Simulation summary

Compound, Symmetry, Theory, Bulk modulus [GPa]
Fe2Sc2GeSiC, Cm, DFT-r2SCAN, 125
Pd2NdAs2, I4/mmm, DFT-r2SCAN, 116